When a rhombohedral Cu1 F6 Ni1(11-20) slab (R-3) (4.9 Å slab) is calculated with HSE, the E_vac − E_CBM is 8.27 eV. When the (010) surface of InGaSe3 (Cc) (17.9 Å film) is calculated with r²SCAN, the E_vac − E_CBM is 4.57 eV. When a cubic Cl6 Fr2 Ni1(110) slab (Fm-3m) (7.3 Å slab) is calculated with HSE, the E_vac − E_CBM is 5.27 eV. We ran optPBE-vdW on a monoclinic ordered In0.6Ga0.4P0.2As0.8(010) slab (Cm) (4.2 Å slab) and found that its E_vac − E_CBM is 3.73 eV. We ran HSE06+D3(BJ) on a nanosheet of rhombohedral In1 Se3 Y1 (R3m) (thickness of 3 layers) (remark: doubtful: the run may have ended in a false, metastable or unconverged electronic or spin state) and found that its E_vac − E_CBM is 4.29 eV. We ran GGA-PBEsol on a sheet of BiSbTe3 and found that its E_vac − E_CBM is 4.39 eV. When a monoclinic ordered In0.5Ga0.5AlO3(100) slab (C2/c) (8.0 Å slab) is calculated with r²SCAN, the E_vac − E_CBM is 4.97 eV. When a (001) slab of orthorhombic CrSbS3 (chromium antimony trisulfide) (Pnma) (6.3 Å slab) is calculated with HSE12, the E_vac − E_CBM is 3.53 eV. When an orthorhombic Hg2 Mg1 S1 Se2(010) slab (Cmc21) (3.6 Å slab) is calculated with r²SCAN+D3(BJ)-ATM, the E_vac − E_CBM is 3.91 eV. When a sheet of ThOI2 (R3m) (2 layers) is calculated with rVV10, the E_vac − E_CBM is 4.37 eV. We ran HSE on the (010) surface of Pb3CdSeTe3 (Cm) (4.4 Å film) and found that its E_vac − E_CBM is 3.07 eV. When an orthorhombic Al3 As5 B2(100) slab (Imm2) (5.6 Å slab) is calculated with HISS, the E_vac − E_CBM is 5.12 eV. We ran r²SCAN+SOC on a monoclinic Ag1 Ca1 S3 Y1(010) slab (P21/m) (7.8 Å slab) and found that its E_vac − E_CBM is 3.18 eV. We ran HISS on the point defect P(Si) in a sheet of SiC (silicon carbide) (P doping level: 4.17%) and found that its E_vac − E_CBM is 2.24 eV. When an orthorhombic Bi2 Mg1 Sr2(110) slab (Cmc21) (14.1 Å slab) is calculated with r²SCAN+D3(BJ)-ATM, the E_vac − E_CBM is 2.30 eV. We ran vdW-DF3-opt2 on an orthorhombic ordered K0.5Li0.5CuBr2(001) slab (I222) (8.3 Å slab) and found that its E_vac − E_CBM is 3.41 eV.